{"compound": "zirconium titanate (ZrTiO4)", "space_group": "Pmma", "system": "Nb replacing Ti, Nb doping level: 25%", "method": "DFT (PBEsol)", "a-axis length [Å]": 3.927, "b lattice parameter [Å]": 3.905, "length of lattice vector c [Å]": 10.15, "⟨d⟩ from the doped site to its 6 NNs [Å]": 1.999, "relative change in volume per atom [%]": 1.514}